First-principles data

At the r2SCAN level, NiIr3 [I4/mmm] shows a largest atomic moment of 0.75 μB, a magnetisation of 0.28 T, a size of the spin polarisation at Fermi level of 20 % and a lead of parallel spins over the best other order of 18 meV per magnetic atom.